DFT results

a-Al$_2$O$_3$ with 7.2 F/nm², tetrakis(dimethylamido)hafnium adsorbed on a full inhibitor layer of (dimethylamino)trimethylsilane (bound by SiMe3(NMe2) → SiMe3(NMe2)*; 0.9 per nm²), 1.11 nm² cell; r²SCAN+rVV10 (remark: crowded by its periodic images; one patch of a glass that a learned potential made; the slab has a lower form); shortest distance from the molecule's Hf to the surface's F: 2.34 angstrom; height of the precursor Hf atom above the topmost heavy atom of the undisturbed layer: -1.1 angstrom; net QTAIM (Bader) charge of the adsorbed species: 0.03 e